Simulation summary

compound  space group  case  theory  result
wurtzite GaN  P63mc  Li on Ga's site, charge -1, spin 1/2, about C3v symmetry, nucleus: Ga with 4 N at 1.95 to 1.96 Å, 2.97 Å from the atom with the most spin  DD-PBE0 on HSE06 geometries  quadrupole coupling eQVzz/h of ⁶⁹Ga 2.37 MHz; net spin on the atom (in its Voronoi cell) -0.003 electrons
InGaZnO4  P2/m  Al on Ga's site next to N on O's site, Ga and Zn ordered in rows, charge +2, spin 1/2, on the O site with 2 Ga and 2 Zn at a mean 1.99 Å, about Cs symmetry, nucleus: Ga with 5 O at 1.87 to 2.17 Å, 4.23 Å from the atom with the most spin, mean of 2 alike  HSE06  quadrupole coupling eQVzz/h of ⁶⁹Ga -10.2 MHz; field-gradient asymmetry η 0.74; net spin on the atom (in its Voronoi cell) 0.000 electrons
β-Ga2O3  C2/m  F on O's site next to N on O's site, charge +1, spin 1/2, on the O site with 3 Ga at a mean 1.91 Å and the O site with 3 Ga at a mean 1.87 Å, about C1 symmetry, nucleus: Ga with 3 O at 1.83 to 1.86 Å and 1 N at 1.89 Å, 1.89 Å from the atom with the most spin  HSE06  quadrupole coupling eQVzz/h of ⁶⁹Ga 14.6 MHz; field-gradient asymmetry η 0.28; net spin on the atom (in its Voronoi cell) -0.001 electrons; net s spin on the atom (in its PAW sphere) -0.007 electrons; net p spin on the atom (in its PAW sphere) -0.010 electrons; net d spin on the atom (in its PAW sphere) 0.009 electrons